Computed values

LDA gives AgBaLiSe2 (space group Cmme, No. 67) (remark: doubtful) a hole effective mass m_h* harmonically averaged over directions of 0.611 m_0.
EV93 gives O6Sc2Sr3 (space group I4/mmm, No. 139) (under +6.75% shear between [100] and [001]) a hole effective mass m_h* harmonically averaged over directions of 1.369 m_0.
SCAN+rVV10 gives C2GeSi3 (space group Cmc21, No. 36) (-0.5% uniaxial strain parallel to [100]) a hole effective mass m_h* harmonically averaged over directions of 0.547 m_0.
rev-vdW-DF2 predicts that SSeSnZn (space group P3m1, No. 156) (+3% (0001) biaxial strain, out-of-plane dimension fixed) has a hole effective mass m_h* harmonically averaged over directions of 0.429 m_0, a strain-induced change in total energy of 14.28 meV per atom and an average in-plane stress (tensile positive) of 2.888 GPa.
r2SCAN predicts that AuCsHgTe2 (space group Cmme, No. 67) has a hole effective mass m_h* harmonically averaged over directions of 0.562 m_0, a Hill-averaged shear modulus G_H of 5.18 GPa, a Hill-averaged Young's modulus of 14.03 GPa, a Hill-averaged Poisson ratio of 0.354 and a v_L (polycrystal) of 1.827 km/s.
SCAN predicts that Au2Se3Si (space group Cmc21, No. 36) (at the lattice parameters of Ag2SiSe3) (remark: doubtful) has a hole effective mass m_h* harmonically averaged over directions of 0.875 m_0.
WC gives Sr2SiS4 (space group P21/m) (remark: doubtful) a hole effective mass m_h* harmonically averaged over directions of 0.913 m_0.
r²SCAN+rVV10 gives C4H16Cl6N2Pt (space group Immm, No. 71) (remark: doubtful) a hole effective mass m_h* harmonically averaged over directions of 4.602 m_0.
r2SCAN predicts that YSc2In2N5 (space group R3m) (+1.5% uniaxial strain along [0001], other dimensions held) has a hole effective mass m_h* harmonically averaged over directions of 0.438 m_0, a strain-induced change in total energy of 3.031 meV per atom and an axial stress under uniaxial loading (tensile positive) of 5.542 GPa.
r²SCAN+D3(BJ) predicts that HSbTe2 (space group C2/m, No. 12) has a hole effective mass m_h* harmonically averaged over directions of 0.516 m_0 and a median ħω of optical transitions of 2.846 eV.
GLLB-SC gives SSeSi (space group P21/c, No. 14) (remark: doubtful) a hole effective mass m_h* harmonically averaged over directions of 1.758 m_0.
r2SCAN gives As2In3KSe2 (space group P-4m2, No. 115) a hole effective mass m_h* harmonically averaged over directions of 0.573 m_0.